Simulation summary

At the G0W0@ωB97X-D3(BJ)//ωB97X-D3(BJ) level, gaseous Fe(O2CH)2 (name: bis(formato)iron) (remark: not checked against measurements) shows an ionisation energy of occupied level 1, counted from the highest, degenerate levels grouped of 9.5 eV, an ionisation energy of occupied level 2, counted from the highest, degenerate levels grouped of 11.1 eV, an ionisation energy of occupied level 3, counted from the highest, degenerate levels grouped of 11.7 eV, an ionisation energy of occupied level 4, counted from the highest, degenerate levels grouped of 11.8 eV, an ionisation energy of occupied level 5, counted from the highest, degenerate levels grouped of 11.9 eV and an ionisation energy of occupied level 6, counted from the highest, degenerate levels grouped of 12.4 eV.